First-principles data

When a C atom (in C6H17N2OZr; bonded to 3 H and N; one of 2 alike) of the adsorbed product of the step O-Zr(NEtMe)3* + H2O → O-Zr(NEtMe)2(OH)* + HNEtMe (earlier: Zr(NEtMe)4 binds at O-H and loses NEtMe as HNEtMe) on amorphous InGaZnO4 surface at a coverage of 6.9 OH per nm² (adsorbed at an areal density of 0.86/nm²) is calculated with HSE06 ΔSCF on r²SCAN+rVV10 geometries (remark: not checked against measurements; one small patch, and a learned potential made the glass; the surface is metastable, as it has a lower form; the product may have lower forms), the C 1s core-level shift (CLS) referenced to C bonded to 3 H and N in a free Zr(NMeEt)4 molecule is -0.18 eV. When Nd-doped polar orthorhombic ZrO2 (Pca2₁) with Nd on 6.25% of cation sites and charge-compensating vacancies on 1.56% of O sites (film orientation (001), biaxial strain +2%, alloy model: one Zr30Nd2O63 SQS, domain state: single, tensor axes: 1 = long axis, 3 = P direction from the fluorite reference) is calculated with LDA (remark: not checked against measurements), the e33 is -2.29 C/m2, the e31 is -2.03 C/m2, the e32 is -1.90 C/m2, the e15 is -0.41 C/m2 and the e24 is 0.59 C/m2.